Within r2SCAN, hexagonal Sc6FeAs2 (P-62m, #189) is found to have an average volume per atom of 20 A^3/atom.
Within a hydrogen-like model (on r²SCAN+rVV10's band mass), interstitial Li (Li_i) in monoclinic Bi2Te3 (dibismuth tritelluride) (C2/m, #12) (remark: a hydrogen-like estimate) is found to have a defect donor level below the conduction band edge of 0.00 eV and a min(ET − EV, EC − ET) for the deepest defect level of 0.00 eV.
Au3InGa2Se6 (I-4) was studied in HSE06+D3, where its computed band-gap energy equals 0.2 eV.
monoclinic PbNi7Al16O32 (Cm, #8) was studied in r²SCAN+U, where its net magnetization equals 0.0 Bohr magnetons per atom.
cubic Fe3NiSi (P213, #198) was studied in r2SCAN, where its ΔE for the lowest-energy site swap of two unlike atoms equals 0.34 eV.
monoclinic Ti47In16Sn (Cm, #8) was studied in r2SCAN (remark: the magnetic order is undecided), where its maximum local moment m_max equals 1.03 Bohr magnetons, its μ0M equals 0.02 T and its Fermi-level spin polarization magnitude equals 4 %.
Within r2SCAN, the (113) surface of monoclinic Mg3NiGa3 (C2/m, #12) (spin-paired calculation) is found to have an E_surf of 0.9 J/m^2.
Within r2SCAN, clinopyroxene CaZnGe2O6 (C2/c, #15) is found to have an electronic contribution to the dielectric constant from r2SCAN of 3.48.